Formula  Space group  Theory  Mean density of states in a window of roughly ±0.2 eV centred on E_F [states/eV per atom]
TaPtTe4  P2/m  PBE+D3(BJ)  0.602